Calculations on SiHN(C(CH3)(NCH(CH3)2))(CH(CH3)2)* on Ni/Si-terminated NiSi(111) with rev-vdW-DF2 (remark: the surface itself rearranges) yield a shortest bond from adsorbate N to surface Si of 1.89 Å, a shortest bond from adsorbate Si to surface Ni of 2.25 Å, a shortest bond from adsorbate Si to surface Si of 2.33 Å, a longest C-C bond length within the adsorbate of 1.54 Å, a longest C-N bond length within the adsorbate of 1.51 Å and a N-Si bond length within the adsorbate of 1.84 Å.
With rev-vdW-DF2, we obtain for SiN(CH3)2 adspecies on the Si termination of Mo3Si(110) a shortest bond from adsorbate N to surface Si of 1.94 Å, a shortest bond from adsorbate Si to surface Si of 2.41 Å, a shortest bond from adsorbate Si to surface Mo of 2.53 Å, a longest C-N bond length within the adsorbate of 1.48 Å and a N-Si bond length within the adsorbate of 2.00 Å.
Calculations on SiN adspecies on the Si termination of NbSi2(10-12) with rev-vdW-DF2 yield a shortest bond from adsorbate N to surface Si of 1.79 Å, a shortest bond from adsorbate N to surface Nb of 2.19 Å, a shortest bond from adsorbate Si to surface Si of 2.61 Å, a shortest bond from adsorbate Si to surface Nb of 2.93 Å and a N-Si bond length within the adsorbate of 1.79 Å.
With r2SCAN+rVV10, we obtain for pyridine adsorbed on bare Si0.5Ge0.5(100), with buckled dimers (p(2×2)) (molecular adsorption, coverage 0.82 nm⁻²) (remark: one random arrangement of the alloy) a shortest bond from adsorbate N to surface Si of 1.90 Å, a largest change in C-N bond length on adsorption of 0.018 Å and a largest change in C-C bond length on adsorption of -0.011 Å.